With HSE06 on r2SCAN geometries, we obtain for an O atom (bonded to 2 In, 1 Ga and 1 Zn; 3.81 Å from the defect) at interstitial H (charge -1; as a hydroxyl; nearest metals Ga at 2.3 Å, Ga at 2.4 Å, Ga at 2.7 Å, Zn at 2.7 Å and Zn at 2.7 Å) in InGaZnO₄ in the amorphous state (remark: such values missed their lab check; a learned potential made the glass; the structure isn't a minimum in HSE06; it may ionize in a larger cell; metals trap two of the electrons, and in HSE06 such forms are almost never as stable as charge +1; includes a lasting rearrangement of the glass) a ¹⁷O NMR quadrupolar coupling parameter C_Q of -3.35 MHz.
With LAK on r2SCAN geometries, we obtain for an O atom (bonded to 2 In and 3 Zn at 1.95 to 2.52 Å) in In-Zn-O in the amorphous phase (In:Zn at. ratio 1:5) (defect-free, melt-quenched sample 1) (remark: such values missed their lab check; a learned potential made the glass) a ¹⁷O NMR quadrupolar coupling parameter C_Q of -1.65 MHz.
Calculations on an O atom (bonded to 3 Ga and 1 Zn; to 3 Ga without the defect; 2.60 Å from the defect) at an O vacancy holding two H (charge +2; as one H on metal and a hydroxyl; the missing O was bonded to 2 Ga and 2 Zn; nearest metals Ga at 1.8 Å, Zn at 2.2 Å, Ga at 2.3 Å, Zn at 2.5 Å and Ga at 3.2 Å) in amorphous Ga-Zn oxide (Ga:Zn = 5:1) with HSE06 on r2SCAN geometries (remark: such values missed their lab check; a learned potential made the glass; the sign means little, as η is near 1) yield a ¹⁷O NMR quadrupolar coupling parameter C_Q of 2.37 MHz.
Calculations on an O atom (bonded to 4 In; 3.37 Å from the defect) at an O vacancy (charge 0; the missing O was bonded to 4 In; nearest metals In at 1.6 Å, In at 1.8 Å, In at 2.4 Å, In at 2.5 Å and In at 3.7 Å) in In₂O₃ in the amorphous state with r2SCAN (remark: such values missed their lab check; a learned potential made the glass) yield a ¹⁷O NMR quadrupolar coupling parameter C_Q of 2.65 MHz and an electric field gradient asymmetry parameter of 0.66.
With LAK on r2SCAN geometries, we obtain for an O atom (bonded to 3 In and 1 Ga; 2.95 Å from the defect) at an O vacancy (charge 0; the missing O was bonded to 2 In and 1 Ga; nearest metals Ga at 1.6 Å, In at 2.0 Å, In at 2.2 Å, Ga at 3.0 Å and In at 3.5 Å) in amorphous In-Ga oxide (In:Ga = 3:1) (remark: such values missed their lab check; a learned potential made the glass) a ¹⁷O NMR quadrupolar coupling parameter C_Q of 1.04 MHz.
Calculations on an O atom (bonded to 3 In and 1 Ga; 3.04 Å from the defect) at an O vacancy holding one H (charge +1; as H on metal; the missing O was bonded to 2 In and 1 Ga; nearest metals Ga at 2.0 Å, In at 2.4 Å, In at 2.7 Å, In at 3.1 Å and In at 3.3 Å) in amorphous In-Ga-Zn oxide (In:Ga:Zn = 10:1:1) with r2SCAN (remark: such values missed their lab check; a learned potential made the glass) yield a ¹⁷O NMR quadrupolar coupling parameter C_Q of 3.72 MHz and an electric field gradient asymmetry parameter of 0.43.
With HSE06 on r2SCAN geometries, we obtain for an O atom (bonded to 3 In at 2.07 to 2.11 Å) in amorphous multicomponent oxide with In, Ga and Zn cations in a mole ratio of 4:1:1 (defect-free, melt-quenched sample 1) (remark: such values missed their lab check; a learned potential made the glass) a ¹⁷O NMR quadrupolar coupling parameter C_Q of 5.41 MHz.
Calculations on an O atom (bonded to 3 In at 2.03 to 2.12 Å) in amorphous multicomponent oxide with In, Ga and Zn cations in a mole ratio of 2:3:1 (defect-free, melt-quenched sample 2) with LAK on r2SCAN geometries (remark: such values missed their lab check; a learned potential made the glass) yield a ¹⁷O NMR quadrupolar coupling parameter C_Q of 4.45 MHz.
With HSE06 on r2SCAN geometries, we obtain for an O atom (bonded to 3 Ga; 3.03 Å from the defect) at an O vacancy holding one H (charge +1; as H on metal; the missing O was bonded to 3 Ga; nearest metals Ga at 1.7 Å, Ga at 2.5 Å, Ga at 2.6 Å, Ga at 3.6 Å and Ga at 3.6 Å) in Ga₂O₃ in the amorphous state (remark: such values missed their lab check; a learned potential made the glass; includes a lasting rearrangement of the glass) a ¹⁷O NMR quadrupolar coupling parameter C_Q of 5.66 MHz.
Calculations on an O atom (bonded to 2 Ga and 1 Zn at 1.85 to 2.04 Å) in amorphous multicomponent oxide with In, Ga and Zn cations in a mole ratio of 1:1:2 (defect-free, melt-quenched sample 6) with r2SCAN with semicore states (remark: such values missed their lab check; a learned potential made the glass) yield a ¹⁷O NMR quadrupolar coupling parameter C_Q of 5.86 MHz.
Calculations on an O atom (bonded to 2 In and 1 Ga at 1.82 to 2.15 Å) (the higher in coupling of 2 such) in In-Ga-O in the amorphous phase (In:Ga at. ratio 1:2) (defect-free, melt-quenched sample 2) with r2SCAN (remark: such values missed their lab check; a learned potential made the glass) yield a ¹⁷O NMR quadrupolar coupling parameter C_Q of 4.83 MHz and an electric field gradient asymmetry parameter of 0.50.
Calculations on an O atom (bonded to 4 In; 3.06 Å from the defect) at an O vacancy holding two H (charge +2; as one H on metal and a hydroxyl; the missing O was bonded to 3 In; nearest metals In at 2.1 Å, In at 2.5 Å, Zn at 2.8 Å, In at 2.9 Å and Zn at 3.4 Å) in amorphous multicomponent oxide with In, Ga and Zn cations in a mole ratio of 4:2:3 with r2SCAN (remark: such values missed their lab check; a learned potential made the glass) yield a ¹⁷O NMR quadrupolar coupling parameter C_Q of 2.12 MHz and an electric field gradient asymmetry parameter of 0.41.
Calculations on an O atom (bonded to 2 In and 1 Ga at 1.86 to 2.13 Å) in amorphous In-Ga-Zn oxide (In:Ga:Zn = 2:1:1) (defect-free, quenched sample 5) with r2SCAN (remark: such values missed their lab check; a learned potential made the glass) yield a ¹⁷O NMR quadrupolar coupling parameter C_Q of 5.22 MHz and an electric field gradient asymmetry parameter of 0.67.
With LAK on r2SCAN geometries, we obtain for an O atom (bonded to 1 In and 3 Zn; 3.58 Å from the defect) at interstitial H (charge -1; as H on metal; nearest metals Zn at 1.7 Å, Zn at 1.7 Å, Zn at 2.6 Å, In at 3.0 Å and Zn at 3.1 Å) in In-Zn-O in the amorphous phase (In:Zn at. ratio 1:3) (remark: such values missed their lab check; a learned potential made the glass; usually not the lowest form at this charge; includes a lasting rearrangement of the glass) a ¹⁷O NMR quadrupolar coupling parameter C_Q of -1.66 MHz.
Calculations on an O atom (bonded to 2 Ga; 3.83 Å from the defect) at an O vacancy holding two H (charge +2; as one H on metal and a hydroxyl; the missing O was bonded to 2 Ga and 1 Zn; nearest metals Ga at 1.8 Å, Ga at 1.9 Å, Zn at 2.3 Å, Zn at 2.7 Å and Zn at 3.6 Å) in Ga-Zn-O in the amorphous phase (Ga:Zn at. ratio 1:2) with r2SCAN (remark: such values missed their lab check; a learned potential made the glass) yield a ¹⁷O NMR quadrupolar coupling parameter C_Q of -4.76 MHz and an electric field gradient asymmetry parameter of 0.84.
Calculations on an O atom (bonded to 1 In and 2 Zn at 1.89 to 2.04 Å) in amorphous In-Ga-Zn oxide (In:Ga:Zn = 3:1:2) (defect-free, quenched sample 1) with HSE06 on r2SCAN geometries (remark: such values missed their lab check; a learned potential made the glass) yield a ¹⁷O NMR quadrupolar coupling parameter C_Q of 4.39 MHz.
With LAK on r2SCAN geometries, we obtain for an O atom (neighbours Ga at 1.86 Å (which has 5 O), In at 2.08 Å (5 O), In at 2.13 Å (6 O), In at 2.48 Å (6 O); 2.78 Å from the defect) at an O vacancy holding two H (charge 0; as two H on metals; the missing O was bonded to 1 In and 2 Ga; nearest metals Ga at 1.8 Å, In at 2.1 Å, Ga at 2.9 Å, Ga at 3.0 Å and Ga at 3.3 Å) in amorphous In-Ga oxide (In:Ga = 1:1) (remark: such values missed their lab check; a learned potential made the glass; includes a lasting rearrangement of the glass) a ¹⁷O NMR quadrupolar coupling parameter C_Q of 2.81 MHz and an electric field gradient asymmetry parameter of 0.42.
Calculations on an O atom (bonded to 1 In and 2 Zn; to 2 In and 2 Zn without the defect; 3.45 Å from the defect) at an O vacancy (charge +2; the missing O was bonded to 4 In; nearest metals In at 2.3 Å, In at 2.3 Å, In at 2.3 Å, In at 2.5 Å and In at 3.3 Å) in In-Zn-O in the amorphous phase (In:Zn at. ratio 1:1) with LAK on r2SCAN geometries (remark: such values missed their lab check; a learned potential made the glass; the structure isn't a minimum in HSE06; includes a lasting rearrangement of the glass) yield a ¹⁷O NMR quadrupolar coupling parameter C_Q of 3.79 MHz.
With HSE06 on r2SCAN geometries, we obtain for an O atom (bonded to 3 In and 1 Ga; 2.81 Å from the defect) at an O vacancy (charge 0; the missing O was bonded to 3 In and 1 Ga; nearest metals In at 1.7 Å, Ga at 1.7 Å, In at 2.6 Å, In at 2.8 Å and In at 3.5 Å) in amorphous In-Ga-Zn oxide (In:Ga:Zn = 3:1:1) (remark: such values missed their lab check; a learned potential made the glass) a ¹⁷O NMR quadrupolar coupling parameter C_Q of -2.97 MHz.
Calculations on an O atom (bonded to 2 Ga and 1 Zn; 3.62 Å from the defect) at interstitial H (charge -1; as H on metal; nearest metals In at 1.7 Å, Ga at 2.5 Å, Ga at 2.6 Å, Ga at 3.3 Å and Ga at 3.3 Å) in amorphous In-Ga-Zn oxide (In:Ga:Zn = 2:2:1) with HSE06 on r2SCAN geometries (remark: such values missed their lab check; a learned potential made the glass; the structure isn't a minimum in HSE06; usually not the lowest form at this charge) yield a ¹⁷O NMR quadrupolar coupling parameter C_Q of 5.67 MHz.
Calculations on an O atom (bonded to 1 In, 1 Ga and 1 Zn at 1.83 to 2.06 Å) in amorphous In-Ga-Zn oxide (In:Ga:Zn = 1:1:4) (defect-free, quenched sample 3) with r2SCAN with semicore states (remark: such values missed their lab check; a learned potential made the glass) yield a ¹⁷O NMR quadrupolar coupling parameter C_Q of -4.32 MHz.
Calculations on an O atom (bonded to 2 Ga and 1 Zn at 1.82 to 2.00 Å) in amorphous multicomponent oxide with In, Ga and Zn cations in a mole ratio of 1:4:1 (defect-free, melt-quenched sample 1) with HSE06 on r2SCAN geometries (remark: such values missed their lab check; a learned potential made the glass) yield a ¹⁷O NMR quadrupolar coupling parameter C_Q of 5.28 MHz.
Calculations on an O atom (bonded to 1 In and 2 Ga; 3.95 Å from the defect) at an O vacancy holding two H (charge +2; as one H on metal and a hydroxyl; the missing O was bonded to 1 In and 3 Ga; nearest metals Ga at 1.9 Å, Ga at 2.2 Å, Ga at 2.3 Å, In at 2.5 Å and Ga at 3.6 Å) in In-Ga-O in the amorphous phase (In:Ga at. ratio 1:5) with r2SCAN (remark: such values missed their lab check; a learned potential made the glass) yield a ¹⁷O NMR quadrupolar coupling parameter C_Q of 4.17 MHz and an electric field gradient asymmetry parameter of 0.51.
With HSE06 on r2SCAN geometries, we obtain for an O atom (bonded to 1 In and 2 Zn; 3.20 Å from the defect) at an O vacancy holding one H (charge -1; as H on metal; the missing O was bonded to 2 In and 2 Zn; nearest metals Zn at 1.8 Å, In at 2.0 Å, Zn at 2.3 Å, In at 2.7 Å and In at 3.7 Å) in amorphous multicomponent oxide with In, Ga and Zn cations in a mole ratio of 5:1:6 (remark: such values missed their lab check; a learned potential made the glass; it may ionize in a larger cell; metals trap two of the electrons, and in HSE06 such forms are almost never as stable as charge +1) a ¹⁷O NMR quadrupolar coupling parameter C_Q of -4.34 MHz.